r2SCAN+rVV10 predicts that a shorted capacitor of wurtzite Al0.67Sc0.33N (0001) between Ti-ended TiN(111) electrodes (8 cation planes thick, ordered alloy with zigzag chains of the rarer cation, rock-salt TiN strained to fit the film, abrupt single-domain model, with Hf in place of all the outermost cations at its top interface, polarized toward the top interface, at the interface that the polarization points away from) (remark: not checked against measurements; the electrode is strained by up to 5.6%) has a number of contacts from film Sc to electrode Ti, normalized by interface area of 14.5 per nm², a shortest distance from a film scandium atom to an electrode titanium atom of 2.68 Å and a mean contact distance d(Sc_film–Ti_electrode) of 3.18 Å.